Calculated properties

## LaPtIn3 (I4mm)
DFT (PBEsol) results
compression modulus: 79 GPa

## In₈P₇As (#156)
DFT (PBEsol) results
compression modulus: 65 GPa

## ScCoC2 (Amm2)
DFT (r2SCAN) results
compression modulus: 193 GPa

## Au2NaAg5 (Cmmm)
PET-MAD-S 1.6 (machine-learned potential) results
compression modulus: 86 GPa

## RbMg2BO3Br2 (R32)
DFT (PBEsol) results
compression modulus: 31 GPa

## Te₂P₂Se (#166)
rev-vdW-DF2 results
compression modulus: 41 GPa

## YTaN₂ (#194)
PET-OMat-S (machine-learned potential) results
compression modulus: 236 GPa

## Y₄GaSi₃ (#8)
hybrid DFT (HSE06) results
compression modulus: 88 GPa

## Sn₃GeSi₂ (#44)
PET-OMAD-S (machine-learned potential) results
compression modulus: 55 GPa

## SrGaAs (#156)
DFT (PBEsol) results
compression modulus: 45 GPa

## In₂TeS (#160)
PET-MAD-S 1.6 (machine-learned potential) results
compression modulus: 43 GPa

## V₆N₂O (#162)
DFT (PBEsol) results
compression modulus: 249 GPa

## InAlAsP (#59)
DFT (PBEsol) results
compression modulus: 82 GPa

## BaMg₂Au (#63)
DFT (r2SCAN) results
compression modulus: 32 GPa

## In₆SbPTe₄ (#12)
DFT (r2SCAN) results
compression modulus: 52 GPa

## LaPtGe₂Sn (#107)
rev-vdW-DF2 results
compression modulus: 83 GPa